Simulation summary

CaNiCuP2 (space group I-4m2) / anisotropic Eliashberg theory in r²SCAN / r2SCAN superconducting critical temperature from the anisotropic Eliashberg equations: 0.0 K
Ir3Si2 (space group P-3m1) / anisotropic Eliashberg theory in r²SCAN / r2SCAN superconducting critical temperature from the anisotropic Eliashberg equations: 0.0 K
scandium monoselenide (space group P63/mmc) / anisotropic Eliashberg theory in r²SCAN / r2SCAN superconducting critical temperature from the anisotropic Eliashberg equations: 3.0 K
ScW2C3 (space group P63/mmc) / anisotropic Eliashberg theory in r²SCAN / r2SCAN superconducting critical temperature from the anisotropic Eliashberg equations: 7.2 K